{"compound": "Nb6IrSi", "space_group": "P-4m2", "system": "(112) slab", "method": "r2SCAN", "γ_surf [J m⁻²]": 2.54}
{"compound": "BaGa2O4", "space_group": "P-31m", "system": "(11-22) slab", "method": "r2SCAN", "γ_surf [J m⁻²]": 1.06}
{"compound": "LaYCS", "space_group": "R3m", "system": "(11-20) slab", "method": "r2SCAN", "γ_surf [J m⁻²]": 1.29}
{"compound": "La3Cu3Bi2Sb2", "space_group": "I213", "system": "(310) slab", "method": "r2SCAN", "remark": "may be polar", "γ_surf [J m⁻²]": 0.98}
{"compound": "spinel Mg2SiO4", "system": "(211) slab", "method": "r2SCAN", "γ_surf [J m⁻²]": 1.75}
{"compound": "Lu2HfZrAuTl3", "space_group": "P4mm", "system": "(001) slab", "method": "r2SCAN", "γ_surf [J m⁻²]": 1.29}
{"compound": "Zr5RuSb3", "space_group": "P63/mcm", "system": "(11-20) slab", "method": "r2SCAN", "γ_surf [J m⁻²]": 1.17}
{"compound": "KBaCu2Sb2", "space_group": "P21/c", "system": "(011) surface", "method": "r2SCAN+rVV10", "γ_surf [J m⁻²]": 0.67}
{"compound": "Be2TeSe", "space_group": "Pna21", "system": "(210) slab", "method": "r2SCAN+rVV10", "γ_surf [J m⁻²]": 0.57}
{"compound": "Li2Ag", "space_group": "P6/mmm", "system": "(20-21) slab", "method": "PBEsol", "γ_surf [J m⁻²]": 0.68}
{"compound": "Li2Ti3Pd2AuIn3", "space_group": "I-4m2", "system": "(114) slab", "method": "r2SCAN", "remark": "may be polar", "γ_surf [J m⁻²]": 1.53}
{"compound": "Ca4Nd2Pb2CO", "space_group": "P4/mmm", "system": "(110) slab", "method": "r2SCAN", "γ_surf [J m⁻²]": 0.93}